According to LAK, the AlBAs2 (11-20) surface (space group R3m) (16.4 Å thick film) has an ionization potential of 4.83 eV.

According to DFT (PBEsol), the LiInO2 (11-20) surface (space group R-3m) (7.9 Å thick film) has a surface energy of 1.45 J/m².

According to DFT (r2SCAN), a neutral Si vacancy (next to 4 Si) in Si4Ge3Sn (space group P3m1) (32-atom cell, from the pure elements) has a formation energy of 3.37 eV.

According to DFT (PBEsol), Cs2PbGeI4Br2 (space group I4/mmm) has a highest zone-centre vibration of the computed cell of 151.6 cm⁻¹.

At the MACE-MPA-0 (machine-learned potential) level, the ordered ZnS0.75Se0.25 (010) surface (space group Cm) (5.9 Å thick film) shows a surface energy of 0.42 J/m².

At the AM05 level, the CsVAs2Te7 (100) surface (space group C2) (15.9 Å thick film) (remark: doubtful: it includes the strain energy of another functional's geometry) shows a surface energy of 0.15 J/m².

According to DFT (r2SCAN), the ordered InP0.5As0.5 (11-20) surface (space group R3m) (4.2 Å thick film) has a mean distance to the nearest neighbour of 2.529 Å, a distance between the film's outermost nuclei of 2.800 Å and a shortest distance between two atoms of 2.485 Å.

At the DFT (PBEsol) level, NiAl5 (space group C2/m) (under +4.5% of biaxial strain in the (001) plane ({111} on the underlying cubic axes)) shows a density of states within about 0.4 eV of the Fermi level of 0.414 states/eV per atom.

At the DFT (PBEsol) level, the L12 FeNi3 (111) surface (6.0 Å thick film) shows a density of states within about 0.2 eV of the Fermi level of 0.967 states/eV per atom and a largest spin moment on one atom of 2.933 μB.

At the SCAN level, neutral V_F in cubic perovskite RbMgF3 (35 atoms/cell) shows a net spin moment of the cell of 1 μB and a largest spin moment on one atom of 0.039 μB.

According to PW91, a (010) thin film of HfSnO4 (~7 Å thick ({100} of the parent tetragonal lattice)) has an ionization potential of 7.75 eV.

According to DFT (PBEsol), a neutral Hg-on-Se antisite in HgZnSeTe (space group R3m) (28-atom cell) has a mean outward shift of the defect site's first shell of neighbours of 0.170 Å and a largest shift of a host atom of 0.402 Å.

At the DFT (PBE) level, Sb_Sn (next to 3 S and 3 Se) in Pb3Sn2S4Se (space group Cm) (site fraction 1/6) shows a theoretical gap between filled and empty levels of 0.000 eV.

According to DFT (PBE), Zn_Pt in B19 TiPt (site fraction 1/16) has a lattice constant a of 4.632 Å, a lattice constant b of 2.774 Å, a lattice constant c of 4.882 Å, a mean distance from the doped site to its 12 nearest neighbours of 2.825 Å and a change in volume per atom of -0.024 %.

At the rev-vdW-DF2 level, the (11-20) surface of rhombohedral Al4C3 (space group R-3m) (6.7 Å film) shows an electron affinity of 3.55 eV.

At the DFT (PBE) level, Sb_W in WS2 (space group P63/mmc) (site fraction 1/8) shows a theoretical widest gap near the Fermi level of 0.314 eV and a theoretical gap between filled and empty levels of 0.000 eV. Experimentally, undoped WS2 (layer-type, P63/mmc) has a band gap of 1.35 eV.

According to DFT (PBEsol), TiNiSi (space group F-43m) has a lattice constant a of 5.515 Å.

At the RPBE level, Zr_Nb in NbMo3N4 (space group P-6m2) (site fraction 1/4) shows a density of states within about 0.4 eV of the Fermi level of 0.343 states/eV per atom.

According to DFT (LDA), the CaPd2As2 (100) surface (space group I4/mmm) (6.4 Å thick film) (remark: doubtful: it includes the strain energy of another functional's geometry) has a surface energy of 1.02 J/m².

At the rev-vdW-DF2 level, a sheet of Sn3SSe5 (space group Cm) (2 layers) (remark: doubtful) shows an ionization potential of 6.10 eV.

At the hybrid DFT (HSE06) level, zincblende MgS shows a theoretical band gap of 4.45 eV.

According to DFT (PBEsol), the (10-10) surface of Sc2Al (space group P63/mmc) (8.4 Å film) has a surface energy of 1.58 J/m².

According to DFT (r2SCAN), orthorhombic ZnSiN2 (space group Pna21) has a theoretical band gap of 3.95 eV.

At the DFT (LDA) level, a two-dimensional (2D) nanosheet of WMoTe2S2 shows an ionization potential of 5.21 eV.